Calculated properties

cubic BaSr3 (space group Fm-3m), neutral V_Ba center, periodic cell with 32 atoms / r²SCAN / density of states within about 0.4 eV of the Fermi energy 1.405 states/eV per atom
CrSi2 (space group I4/mmm), V substituting for Cr, 1 in 9 / vdW-DF (remark: doubtful) / density of states within about 0.4 eV of the Fermi energy 0.216 states/eV per atom
cubic HfIr3 (space group Pm-3m), neutral O_i center, periodic cell with 32 atoms / r²SCAN / density of states within about 0.4 eV of the Fermi energy 0.590 states/eV per atom
tetragonal Cu2LaSi2 (space group I4/mmm), Pd_Cu center, doped with 25% palladium / SCAN (remark: doubtful: the k-mesh, or the interpolation on it, may be too coarse) / density of states within about 0.4 eV of the Fermi energy 0.331 states/eV per atom
CoPtNiAl3 (space group C2/m) / GGA-PBE / density of states within about 0.4 eV of the Fermi energy 0.513 states/eV per atom / spin polarisation of the electronic states near the Fermi level -4.00 % / largest local magnetic moment (spin contribution) 0.374 μB
monoclinic GaIn2S2Te2 (space group Pm) / GGA-PBE / density of states within about 0.4 eV of the Fermi energy 0.273 states/eV per atom
perovskite BiKO3 / revPBE (remark: doubtful) / density of states within about 0.4 eV of the Fermi energy 0.333 states/eV per atom
NbTe4W, neutral V_Nb center in a sheet, periodic cell with 36 atoms / r²SCAN / density of states within about 0.4 eV of the Fermi energy 0.382 states/eV per atom